| Compound | Functional | Remark | Result | experimental value |
|---|---|---|---|---|
| Sb$_2$S$_3$ (100) on top of rhombohedral LaAlO$_3$ (10$\bar{1}$4) | r²SCAN+rVV10 with HSE06 band edges | - | ΔE$_v$ (film relative to the substrate) 1.85 eV; ΔE$_c$ (film relative to the substrate) -1.61 eV | - |
| Si (110)–PtSi interface | r²SCAN with HSE06 band edges | this method failed its lab check | barrier height Φ$_{Bn}$ 0.71 eV; barrier height Φ$_{Bp}$ 0.41 eV | PtSi on Si: Schottky barrier for electrons = 0.84 eV (n-type Si), Schottky barrier for holes = 0.26 eV (p-type) |
| TiGe$_2$ (111) on top of UO$_3$ (110) | r²SCAN+rVV10 | - | shortest interatomic distance across the interface 1.90 Å; potential step due to the interface dipole -0.99 eV | - |
| Zr$_5$Te$_4$ (110) on top of Rb$_2$PtC$_2$ (10$\bar{1}$0) | r²SCAN+rVV10 | this method failed a lab check: work of separation | work of separation 0.36 J/m^2 | - |
| BaSiO$_3$ (001) on top of As$_2$SO$_6$ (001) | r²SCAN+rVV10 with HSE06 band edges | - | ΔE$_v$ (film relative to the substrate) 0.05 eV; ΔE$_c$ (film relative to the substrate) 0.79 eV | - |
| Ge (110)–VPd$_2$ interface | r2SCAN | - | interfacial energy -0.14 J/m^2 | - |
| Sr$_2$Sn (001) on top of ZrGeTe$_4$ (010) | r²SCAN+rVV10 with HSE06 band edges | - | ΔE$_v$ (film relative to the substrate) -0.14 eV; ΔE$_c$ (film relative to the substrate) -0.25 eV | - |
| R-3m Sb(0001) on C2/c GdNbO4(010) | r²SCAN+rVV10 | - | shortest interatomic distance across the interface 3.11 Å; potential step due to the interface dipole -0.04 eV | - |